Simulation summary

Sc4GeBiTe2 (P2/m)
functional: r2SCAN+SOC
formation energy from the elements: -1.1 eV per atom

Ir8Cu2Al5Ga (Amm2)
functional: HSE06
formation energy from the elements: -0.8 eV per atom

Ge3C5 (Cm)
functional: PET-OMAD-S+D3(BJ) (machine-learned potential)
formation energy from the elements: 0.7 eV per atom

TiNb2 (I4/mmm)
functional: MACE-MPA-0 (machine-learned potential)
formation energy from the elements: 0.0 eV per atom

BiSn2In4Co4Sb (Pm)
functional: PBEsol
formation energy from the elements: 0.0 eV per atom

B2NP (R3m)
functional: r2SCAN
formation energy from the elements: -0.4 eV per atom

Sn6CuLa2 (Amm2)
functional: MS-PBEl
remark: doubtful: it includes the strain energy of another functional's geometry
formation energy from the elements: -0.6 eV per atom

Al2SiO5 (Pnnm)
functional: r2SCAN+D4
formation energy from the elements: -3.2 eV per atom
measured: formation enthalpy = -2590 kJ/mol (andalusite, 298 K)

perovskite ScNdO3
functional: r2SCAN
remark: doubtful: it includes the strain energy of another functional's geometry
formation energy from the elements: -3.8 eV per atom

ZrP2O6F2 (P-3m1)
functional: r2SCAN+D3(BJ)
formation energy from the elements: -3.0 eV per atom

Bi2VTi4 (I4/mcm)
functional: r2SCAN
formation energy from the elements: -0.2 eV per atom

Zn3NiY (P21/m)
functional: HSE06
remark: doubtful: it includes the strain energy of another functional's geometry
formation energy from the elements: -0.3 eV per atom

AuScBaTe3 (P21/m)
functional: PET-MAD-S 1.6 (machine-learned potential)
formation energy from the elements: -1.4 eV per atom

Sc6As2S (C2/m)
functional: PET-OMat-S (machine-learned potential)
formation energy from the elements: -1.1 eV per atom

PtSnTe3S (P1)
functional: rev-vdW-DF2
formation energy from the elements: -0.3 eV per atom

Al2ScY3N6 (C2/m)
functional: LDA
remark: doubtful: it includes the strain energy of another functional's geometry
formation energy from the elements: -2.0 eV per atom

Ga2Zn3Ag2 (C2/m)
functional: HSE06
remark: doubtful: it includes the strain energy of another functional's geometry
formation energy from the elements: 0.0 eV per atom

ordered Mo0.75W0.25Pt (Fmm2)
functional: PBEsol
formation energy from the elements: -0.3 eV per atom

In3AgPt2Y3 (P-62m)
functional: MACE-MPA-0 (machine-learned potential)
formation energy from the elements: -0.8 eV per atom

Ni6Fe3Mn (P21/m)
functional: r2SCAN
formation energy from the elements: -0.1 eV per atom

Ag3Br2Cl2 (P-1)
functional: HSE06
remark: doubtful: it includes the strain energy of another functional's geometry
formation energy from the elements: -0.4 eV per atom

MgCa2S3 (Immm)
functional: HSE06
formation energy from the elements: -2.0 eV per atom

HgCdMgTe3 (Cm)
functional: HSE06
formation energy from the elements: -0.6 eV per atom

HfTi3CN3 (Amm2)
functional: SevenNet-l3i5 (machine-learned potential)
formation energy from the elements: -1.6 eV per atom